DFT results

MgCd2Zn2S5 in Imm2, -1% biaxial strain in the (001) plane by DFT-PBEsol → E(ε) − E(0) 0.894 meV/atom, average in-plane normal stress (+ tensile, − compressive) -0.659 GPa